First-principles data

When 2H-S2Ta (space group P63/mmc, no. 194) is calculated with r²SCAN, the minimum spin-wave velocity is 12 km s⁻¹.